reaction [Co(C2H8N2)(H2O)4]²⁺ + C2H8N2 ⇌ [Co(C2H8N2)2(H2O)2]²⁺ + 2 H2O in aqueous solution, ligand, in any protonation state: ethylenediamine by ωB97M-V/SMD//B3LYP-D4 with no outer waters (remark: this method missed its lab check; the method's mean absolute error on like measurements is 8.1 log units) => log10 of the association constant at 25 °C 9.7, standard Gibbs energy of reaction (ΔrG°) at 25 °C -55.3 kJ mol⁻¹
aqueous equilibrium [TaF6]⁻ + F⁻ ⇌ [TaF7]²⁻ by r²SCAN-D4/SMD//B3LYP-D4 with no outer waters (remark: the same calculation in ωB97M-V/SMD missed its lab check; the method's mean absolute error on like measurements is 8.8 log units) => log10 of the association constant at 25 °C 9.6
reaction [Fe(H2O)6]³⁺ + C3H2O4²⁻ ⇌ [Fe(C3H2O4)(H2O)4]⁺ + 2 H2O in aqueous solution, ligand, in any protonation state: malonate by LC-ωPBE-D3(BJ)/SMD//B3LYP-D4 with no outer waters (remark: the same calculation in ωB97M-V/SMD missed its lab check; the method's mean absolute error on like measurements is 8.8 log units) => log10 of the association constant at 25 °C 28.6
reaction of [Ru(H2O)6]²⁺ with C3H2O4²⁻ in water to give [Ru(C3H2O4)(H2O)4] and 2 H2O, ligand, in any protonation state: malonate by DLPNO-CCSD(T)/CBS//B3LYP-D4 plus ωB97M-V/SMD solvation with no outer waters (remark: the same calculation in ωB97M-V/SMD missed its lab check; the method's mean absolute error on like measurements is 9.5 log units) => log10 of the association constant at 25 °C 17.3
aqueous-phase ligand substitution ([Ag(H2O)4]⁺ + C3H4N2 → [Ag(C3H4N2)(H2O)2]⁺ + 2 H2O), ligand, in any protonation state: pyrazole by ωB97M-V/SMD//B3LYP-D4 with 12 explicit outer waters (remark: this method missed its lab check; the method's mean absolute error on like measurements is 1.8 log units) => log10 of the association constant at 25 °C 2.9, standard Gibbs energy of reaction (ΔrG°) at 25 °C -16.8 kJ mol⁻¹
aqueous-phase ligand exchange equilibrium [Co(NH3)2(H2O)4]³⁺ + NH3 ⇄ [Co(NH3)3(H2O)3]³⁺ + H2O by ωB97M-V/C-PCM//B3LYP-D4 with no outer waters (remark: the same calculation in ωB97M-V/SMD missed its lab check; a species may have a lower form) => log10 of the association constant at 25 °C 13.1
reaction of [Ni(H2O)6]²⁺ with C5H7NO4²⁻ in water to give [Ni(C5H7NO4)(H2O)3] and 3 H2O, ligand, in any protonation state: L-glutamate by PBE0-D3(BJ)/SMD//B3LYP-D4 with 12 explicit outer waters (remark: the same calculation in ωB97M-V/SMD missed its lab check; the method's mean absolute error on like measurements is 2.2 log units) => log10 of the association constant at 25 °C 11.7
formation of [Al(C4H4O4)(H2O)5]⁺ and H2O from [Al(H2O)6]³⁺ and C4H4O4²⁻ in aqueous solution, ligand, in any protonation state: succinate by LC-ωPBE-D3(BJ)/SMD//B3LYP-D4 with no outer waters (remark: the same calculation in ωB97M-V/SMD missed its lab check; the method's mean absolute error on like measurements is 8.8 log units) => log10 of the association constant at 25 °C 21.3
Cl⁻ binding to [V(H2O)6]³⁺ in water to give [VCl(H2O)5]²⁺ and H2O by LC-ωPBE-D3(BJ)/SMD//B3LYP-D4 with no outer waters (remark: the same calculation in ωB97M-V/SMD missed its lab check; the method's mean absolute error on like measurements is 8.8 log units) => log10 of the association constant at 25 °C 11.7
aqueous-phase ligand exchange [Cu(H2O)6]²⁺ + NCS⁻ → [Cu(NCS)(H2O)5]⁺ + H2O, ligand, in any protonation state: thiocyanate by PBE0-D3(BJ)/SMD//B3LYP-D4 with 12 explicit outer waters (remark: the same calculation in ωB97M-V/SMD missed its lab check; the method's mean absolute error on like measurements is 2.2 log units) => log10 of the association constant at 25 °C 4.5
the aqueous equilibrium [Ba(H2O)9]²⁺ + H2PO4⁻ ⇌ [Ba(H2PO4)(H2O)8]⁺ + H2O, ligand, in any protonation state: phosphate by PBE0-D3(BJ)/SMD//B3LYP-D4 with no outer waters (remark: the same calculation in ωB97M-V/SMD missed its lab check; the method's mean absolute error on like measurements is 8.8 log units) => log10 of the association constant at 25 °C 1.4
complexation equilibrium [IrCl(H2O)5]²⁺ + Cl⁻ ⇌ [IrCl2(H2O)4]⁺ + H2O in water by ωB97M-V/SMD//B3LYP-D4 with no outer waters (remark: this method missed its lab check; the method's mean absolute error on like measurements is 8.1 log units; a structure keeps a stray imaginary mode) => log10 of the association constant at 25 °C 11.9, standard Gibbs energy of reaction (ΔrG°) at 25 °C -67.7 kJ mol⁻¹
aqueous-phase ligand exchange equilibrium [Ga(H2O)6]³⁺ + C7H6N2 ⇄ [Ga(C7H6N2)(H2O)5]³⁺ + H2O, ligand, in any protonation state: benzimidazole by PBE0-D3(BJ)/SMD//B3LYP-D4 with no outer waters (remark: the same calculation in ωB97M-V/SMD missed its lab check; the method's mean absolute error on like measurements is 8.8 log units) => log10 of the association constant at 25 °C 5.7
the aqueous equilibrium [Mg(H2O)6]²⁺ + H3SiO4⁻ ⇌ [Mg(H3SiO4)(H2O)5]⁺ + H2O, ligand, in any protonation state: silicate by PBE0-D3(BJ)/SMD//B3LYP-D4 with no outer waters (remark: the same calculation in ωB97M-V/SMD missed its lab check; the method's mean absolute error on like measurements is 8.8 log units) => log10 of the association constant at 25 °C 8.3
formation of [Cr(H3SiO4)(H2O)5]²⁺ from [Cr(H2O)6]³⁺ and H3SiO4⁻ in aqueous solution with release of H2O, ligand, in any protonation state: silicate by r²SCAN-D4/SMD//B3LYP-D4 with no outer waters (remark: the same calculation in ωB97M-V/SMD missed its lab check; the method's mean absolute error on like measurements is 8.8 log units) => log10 of the association constant at 25 °C 21.5
reaction [La(H2O)9]³⁺ + C4H4O6²⁻ ⇌ [La(C4H4O6)(H2O)7]⁺ + 2 H2O in aqueous solution, ligand, in any protonation state: L-tartrate by r²SCAN-D4/SMD//B3LYP-D4 with 12 explicit outer waters (remark: the same calculation in ωB97M-V/SMD missed its lab check; the method's mean absolute error on like measurements is 1.9 log units) => log10 of the association constant at 25 °C 5.6
aqueous equilibrium [Fe(H2O)6]³⁺ + C10H12N2O8⁴⁻ ⇌ [Fe(C10H12N2O8)(H2O)]⁻ + 5 H2O, ligand, in any protonation state: ethylenediaminetetraacetate by PBE0-D3(BJ)/SMD//B3LYP-D4 with 12 explicit outer waters (remark: the same calculation in ωB97M-V/SMD missed its lab check; the method's mean absolute error on like measurements is 2.2 log units; a ligand is largely a radical, so the oxidation state is only formal) => log10 of the association constant at 25 °C 45.4
the aqueous equilibrium [Cr(H2O)6]³⁺ + C2H4NO2⁻ ⇌ [Cr(C2H4NO2)(H2O)4]²⁺ + 2 H2O, ligand, in any protonation state: glycinate by PBE0-D3(BJ)/SMD//B3LYP-D4 with 12 explicit outer waters (remark: the same calculation in ωB97M-V/SMD missed its lab check; the method's mean absolute error on like measurements is 2.2 log units) => log10 of the association constant at 25 °C 11.8
formation of [Al(NCS)(H2O)5]²⁺ from [Al(H2O)6]³⁺ and NCS⁻ in aqueous solution with release of H2O, ligand, in any protonation state: thiocyanate by LC-ωPBE-D3(BJ)/SMD//B3LYP-D4 with no outer waters (remark: the same calculation in ωB97M-V/SMD missed its lab check; the method's mean absolute error on like measurements is 8.8 log units) => log10 of the association constant at 25 °C 8.2
reaction of [Pb(H2O)6]²⁺ with H3SiO4⁻ in water to give [Pb(H3SiO4)(H2O)3]⁺ and 3 H2O, ligand, in any protonation state: silicate by DLPNO-CCSD(T)/CBS//B3LYP-D4 plus ωB97M-V/SMD solvation with no outer waters (remark: the same calculation in ωB97M-V/SMD missed its lab check; the method's mean absolute error on like measurements is 9.5 log units) => log10 of the association constant at 25 °C 13.7
aqueous complexation reaction [Pt(H2O)4]2+ + C3H4N2 = [Pt(C3H4N2)(H2O)3]2+ + H2O, ligand, in any protonation state: imidazole by r²SCAN-D4/SMD//B3LYP-D4 with no outer waters (remark: the same calculation in ωB97M-V/SMD missed its lab check; the method's mean absolute error on like measurements is 8.8 log units) => log10 of the association constant at 25 °C 16.4
formation of [Cu(C2H2N3)(H2O)] and 3 H2O from [Cu(H2O)4]⁺ and C2H2N3⁻ in aqueous solution, ligand, in any protonation state: 1,2,3-triazole by ωB97M-V/SMD//B3LYP-D4 with no outer waters (remark: this method missed its lab check; the method's mean absolute error on like measurements is 8.1 log units) => log10 of the association constant at 25 °C 12.4, standard Gibbs energy of reaction (ΔrG°) at 25 °C -70.9 kJ mol⁻¹
formation of [Al(HCO3)(OH)(H2O)4]⁺ and H2O from [Al(H2O)6]³⁺ and CO3²⁻ in aqueous solution, ligand, in any protonation state: carbonate by DLPNO-CCSD(T)/CBS//B3LYP-D4 plus ωB97M-V/SMD solvation with no outer waters (remark: the same calculation in ωB97M-V/SMD missed its lab check; the method's mean absolute error on like measurements is 9.5 log units) => log10 of the association constant at 25 °C 30.6
formation of [Co(C6H4O2)2]²⁻ from [Co(C6H4O2)(H2O)4] and C6H4O2²⁻ with release of 4 H2O in aqueous solution, ligand, in any protonation state: catecholate by ωB97M-V/SMD//B3LYP-D4 with 12 explicit outer waters (remark: this method missed its lab check; the method's mean absolute error on like measurements is 1.8 log units) => log10 of the association constant at 25 °C 3.4, standard Gibbs energy of reaction (ΔrG°) at 25 °C -19.7 kJ mol⁻¹
aqueous complexation reaction [VO(H2O)5]2+ + NH3 = [VO(NH3)(H2O)4]2+ + H2O by PBE0-D3(BJ)/SMD//B3LYP-D4 with no outer waters (remark: the same calculation in ωB97M-V/SMD missed its lab check; the method's mean absolute error on like measurements is 8.8 log units) => log10 of the association constant at 25 °C 7.3
the aqueous equilibrium [Co(H2O)6]²⁺ + C2H3N3 ⇌ [Co(C2H3N3)(H2O)5]²⁺ + H2O, ligand, in any protonation state: 1,2,4-triazole by LC-ωPBE-D3(BJ)/SMD//B3LYP-D4 with no outer waters (remark: the same calculation in ωB97M-V/SMD missed its lab check; the method's mean absolute error on like measurements is 8.8 log units) => log10 of the association constant at 25 °C 3.2
aqueous-phase ligand exchange [Co(H2O)6]²⁺ + C2H2N3⁻ → [Co(C2H2N3)(H2O)5]⁺ + H2O, ligand, in any protonation state: 1,2,3-triazole by ωB97M-V/SMD//B3LYP-D4 with 12 explicit outer waters (remark: this method missed its lab check; the method's mean absolute error on like measurements is 1.8 log units) => log10 of the association constant at 25 °C 6.3, standard Gibbs energy of reaction (ΔrG°) at 25 °C -35.7 kJ mol⁻¹
the aqueous equilibrium [Fe(H2O)6]²⁺ + C2H8N2 ⇌ [Fe(C2H8N2)(H2O)4]²⁺ + 2 H2O, ligand, in any protonation state: ethylenediamine by ωB97M-V/SMD//B3LYP-D4 with 12 explicit outer waters (remark: this method missed its lab check; the method's mean absolute error on like measurements is 1.8 log units; a structure keeps a stray imaginary mode) => log10 of the association constant at 25 °C 8.3, standard Gibbs energy of reaction (ΔrG°) at 25 °C -47.3 kJ mol⁻¹
aqueous-phase ligand exchange [Cu(H2O)6]²⁺ + CH3O3S⁻ → [Cu(CH3O3S)(H2O)5]⁺ + H2O, ligand, in any protonation state: methanesulfonate by r²SCAN-D4/SMD//B3LYP-D4 with 12 explicit outer waters (remark: the same calculation in ωB97M-V/SMD missed its lab check; the method's mean absolute error on like measurements is 1.9 log units) => log10 of the association constant at 25 °C 2.9
aqueous-phase ligand exchange equilibrium [Ga(NH3)4(H2O)2]³⁺ + NH3 ⇄ [Ga(NH3)5(H2O)]³⁺ + H2O by ωB97M-V/SMD//B3LYP-D4 with 12 explicit outer waters (remark: this method missed its lab check; the method's mean absolute error on like measurements is 1.8 log units) => log10 of the association constant at 25 °C 3.9, standard Gibbs energy of reaction (ΔrG°) at 25 °C -22.4 kJ mol⁻¹
ligand substitution in water ([Cu(H2O)4]⁺ + SO3²⁻ ⇄ [Cu(SO3)(H2O)]⁻ + 3 H2O), ligand, in any protonation state: sulfite by LC-ωPBE-D3(BJ)/SMD//B3LYP-D4 with no outer waters (remark: the same calculation in ωB97M-V/SMD missed its lab check; the method's mean absolute error on like measurements is 8.8 log units) => log10 of the association constant at 25 °C 17.0
formation of dissolved [Zn(SO4)(H2O)5] from [Zn(H2O)6]²⁺ and SO4²⁻ in water with release of H2O, ligand, in any protonation state: sulfate by r²SCAN-D4/SMD//B3LYP-D4 with 12 explicit outer waters (remark: the same calculation in ωB97M-V/SMD missed its lab check; the method's mean absolute error on like measurements is 1.9 log units) => log10 of the association constant at 25 °C 4.4